Computed values

Al1 Cu4 Y5 in #123
functional: DFT-PBEsol
density of states within about 0.2 eV of the Fermi level: 0.595 states/eV per atom

PdTa2S4Se2 in C2/m
functional: r2SCAN+D3(BJ)
mean distance from Se to its 3 nearest neighbours: 2.564 Å

Hf2Co5B4 in Fmmm, Ru substituting for Co (site 1 of 3), 1 in 15
functional: DFT-r2SCAN
density of states within about 0.4 eV of the Fermi level: 0.455 states/eV per atom

Ge3 Hf5 in #193, point defect W_Ge, 1/12 substitution
functional: DFT-PBEsol
remark: doubtful
substitution energy: 2.93 eV

S5 Te1 Zn6 in #146, neutral point defect V_Zn (site 1 of 4), 24 atoms/cell
functional: DFT-PBEsol
remark: doubtful: the moment doesn't fit the electron count, so bands are partly filled on this k-mesh
net spin moment of the cell: 0.971 μB
largest spin moment on one atom: 0.222 μB

As1 Eu1 Rb1 S3 in #14, point defect Na_Rb, 1/4 substitution
functional: DFT-PBEsol
net spin moment of the cell: 28 μB
largest spin moment on one atom: 6.782 μB

Al1 Y6 Zn5 in #65
functional: optPBE-vdW
remark: doubtful: it includes the strain energy of another functional's geometry
formation energy: -0.41 eV per atom

(10-10)-oriented Co2 Ir1 Ti3 surface in #164, 11.0 Å thin film
functional: DFT-r2SCAN
remark: doubtful
density of states within about 0.2 eV of the Fermi level: 0.670 states/eV per atom
spin polarisation near the Fermi level: 27.63 %
largest spin moment on one atom: 1.617 μB

As1 Cr3 Hf3 P2 in #189
functional: DFT-r2SCAN
formation energy: -0.75 eV per atom

zinc-blende InSb in F-43m, Gd substituting for In, 1 in 16
functional: HISS
calculated widest gap near the Fermi level: 0.918 eV
calculated gap between filled and empty levels: 0.918 eV
net spin moment of the cell: 7 μB
largest spin moment on one atom: 7.119 μB
experimental value: undoped InSb (cubic, F-43m): band gap 0.18 eV (300 K)

Al8 Ca3 Y1 in #156, neutral point defect B_i, 36 atoms/cell
functional: HISS
density of states within about 0.4 eV of the Fermi level: 0.377 states/eV per atom

As2 Be1 in #14, neutral point defect V_As (site 1 of 4), 48 atoms/cell
functional: SCAN+rVV10
calculated widest gap near the Fermi level: 0.285 eV
calculated gap between filled and empty levels: 0.000 eV